- Si (Fd-3m), Ga on Si's site at the 90° Shockley partial, Burgers vector 1/6⟨112⟩, line along ⟨110⟩, glide plane (111), core structure: glide set, with the single-period reconstruction, one defect per 15.4 Å of line: HSE06 on r2SCAN geometries (remark: not checked against measurements) ground-state charge of the core-segregated defect with E<sub>F</sub> at the middle of the band gap -1 e, ground-state charge of the defect in bulk material away from the dislocation, E<sub>F</sub> at the middle of the band gap -1 e, ε(0/-1) − E<sub>VBM</sub>,bulk at the core 0.18 eV
- extra aluminum atom in a borosilicate glass with four B to 15 Si atoms, E<sub>F</sub> at midgap: DD-PBE0 on r2SCAN geometries (remark: not checked against measurements; the glass is a bond-switching model) energetically favoured charge state 1 e
- Cu atom inserted into amorphous Si<sub>2</sub>N<sub>2</sub>O, E<sub>F</sub> at midgap: r²SCAN (remark: not checked against measurements; a learned potential made the glass; the guest binds to a flaw of the glass in some cells) energetically favoured charge state 1 e
- extra indium atom in sp² amorphous BN, E<sub>F</sub> at midgap: r²SCAN (remark: not checked against measurements; the glass is a bond-switching model) energetically favoured charge state 1 e
- extra lithium atom in amorphous SiO<sub>2</sub> with an OH content of one group per six Si atoms, E<sub>F</sub> at midgap: r²SCAN (remark: not checked against measurements; the glass is a bond-switching model) energetically favoured charge state 1 e
- silicon carbide (P6<sub>3</sub>mc, #186), As on Si's site at the Si core of the basal 30° Shockley partial, 4H polytype, Burgers vector 1/3⟨1-100⟩, line along ⟨11-20⟩, glide plane (0001), core structure: glide set, with its core atoms paired along the line, one defect per 12.3 Å of line: HSE06 on r2SCAN geometries (remark: not checked against measurements) ground-state charge of the core-segregated defect with E<sub>F</sub> at the middle of the band gap 1 e, ground-state charge of the defect in bulk material away from the dislocation, E<sub>F</sub> at the middle of the band gap 1 e
- single Co atom inserted into an organosilicate glass network (SiCOH) with a 2:3 ratio of methyl groups to Si atoms, E<sub>F</sub> at midgap: PBEsol on r2SCAN geometries (remark: not checked against measurements; the glass is a bond-switching model; a higher charge may be more stable) energetically favoured charge state 1 e
- Cs atom inserted into amorphous Si<sub>3</sub>N<sub>4</sub>, E<sub>F</sub> at midgap: PBEsol on r2SCAN geometries (remark: not checked against measurements; a learned potential made the glass; the guest binds to a flaw of the glass in some cells; this method may prefer other sites) energetically favoured charge state 1 e
- Li atom inserted into amorphous MgSiO<sub>3</sub>, E<sub>F</sub> at midgap: r2SCAN+rVV10 on r2SCAN geometries (remark: not checked against measurements; a learned potential made the glass) energetically favoured charge state 1 e
- Al atom inserted into amorphous In<sub>2</sub>O<sub>3</sub>, E<sub>F</sub> at midgap: HSE06 on r2SCAN geometries (remark: not checked against measurements; a learned potential made the glass) energetically favoured charge state 3 e
- Li atom inserted into amorphous AlN, E<sub>F</sub> at midgap: r²SCAN (remark: not checked against measurements; a learned potential made the glass) energetically favoured charge state 1 e
- Cu atom inserted into amorphous AlN, E<sub>F</sub> at midgap: DD-PBE0 on r2SCAN geometries (remark: not checked against measurements; a learned potential made the glass) energetically favoured charge state 1 e